First-principles data

amorphous Ga-Zn-O with Ga:Zn = 1:1, O atom (bonded to 2 Ga and 2 Zn; 3.35 Å from the defect) at interstitial H (charge +1; as a hydroxyl; nearest metals Ga at 2.4 Å, Zn at 2.4 Å, Ga at 2.7 Å, Ga at 2.7 Å and Zn at 2.9 Å) by r2SCAN meta-GGA (remark: such values missed their lab check; a learned potential made the glass; includes a lasting rearrangement of the glass) => NQCC C_Q for ¹⁷O 4.09 MHz, η_Q 0.14
bare monoclinic ZrO2(-111), surface Zr atom (bonded to 6 O and H; 1.1 Å below the adsorbate-free surface's top heavy atom) beside intact adsorbed SiH3(NiPr2), coverage 0.75 per nm² by r2SCAN+rVV10 => shortest Zr–O bond length 2.06 angstrom, distance from Zr to its farthest bonded O neighbor 2.26 angstrom, Zr–H bond length 2.18 angstrom
amorphous In-Zn-O with In:Zn = 2:1, O atom (bonded to 4 In; to 3 In and 1 Zn without the defect; 3.12 Å from the defect) at interstitial H (charge -1; as H on metal; nearest metals Zn at 1.7 Å, In at 1.9 Å, In at 2.7 Å, In at 3.1 Å and In at 3.2 Å) by HSE06 on r2SCAN geometries (remark: such values missed their lab check; a learned potential made the glass; usually not the lowest form at this charge) => NQCC C_Q for ¹⁷O -2.81 MHz
m-HfO2(010) clad between Pt(111) electrode layers, O atom (bonded to 3 Hf at 2.03 to 2.16 Å; 0.5 Å from the defect's centre; 3.7 Å into the monoclinic HfO2(010) from the electrode's outer plane) at an O vacancy (4.1 Å into the monoclinic HfO2(010) from the electrode's outer plane) in a stack by PBEsol ΔSCF on r2SCAN geometries (remark: atoms' shifts narrowly missed their lab check; one small model of the interface; atoms move off their sites; the defect has rebonded away from its first site; the oxide's binding energies are probably too high) => O 1s core-electron binding energy (CEBE) from the Fermi level, with one-line calibration to experiment 530.44 eV
α-aluminum oxide, C–Cl complex (CAl–ClO), charge 0, C1 symmetry, local vibrational mode: the 2nd highest of 2, an asymmetric O-C-O stretch by r2SCAN meta-GGA => KE(defect C)/KE(mode) 0.54, normalized kinetic energy distribution (KED) weight in the mode for a neighboring O atom 1.41 Å away from the defect's C 0.18, normalized kinetic energy distribution (KED) weight in the mode for a neighboring O atom 1.38 Å away from the defect's C 0.05, polar angle θ of the displacement relative to c (defect C) 71 deg
the reaction RhCl(CO)2* → Rh(CO)2* + Cl* on Al/Rh-terminated RhAl(110) precovered with 5.9 Cl per nm², 1.01 nm² cell by optB88-vdW//rev-vdW-DF2 (remark: the same calculation in rev-vdW-DF2 missed its lab check on clean surfaces' barriers; the saddle has no imaginary mode on a rigid slab; the clean surface's value is doubtful) => ΔE_a,app (covered − clean), with gas-phase reference states 0.97 eV
alpha-quartz silica (P3_221), Ge–O complex (Ge_Si–O_i), lowest-energy structure taken separately for each charge by HSE06 hybrid DFT (remark: not checked against measurements) => (-/2-) defect level above the top of the valence band 4.27 eV, pressure coefficient of the (-1/-2) charge transition level with respect to the valence band edge 136 meV/GPa, linear pressure coefficient of E_CBM − ε(-1/-2) -31 meV/GPa
bare InP(110), Ru atom (in O3Ru; bonded to 3 O, and to In of the surface) of reacted RuO4 (split into O3Ru (on In and P) and O (on In and P)), coverage 0.68 per nm² by r2SCAN on r2SCAN+rVV10 geometries (remark: other products may be lower; less sure, as electrons probably drifted into a level that the hole pulls down) => final-state Bader charge of Ru, including the core-hole charge 0.75 e, number of electrons gained by the adsorbate on core-hole formation from Bader analysis, which overestimates the charge transfer 0.80